DFT (r2SCAN) run on PdFe (Pm-3m, cubic) (remark: not the ground state; without LO-TO splitting) finished: highest-frequency Γ mode without LO–TO splitting = 180 cm^-1
DFT-PBEsol run on IrCoAl2 (Fm-3m, cubic) (remark: without LO-TO splitting) finished: highest-frequency Γ mode without LO–TO splitting = 361 cm^-1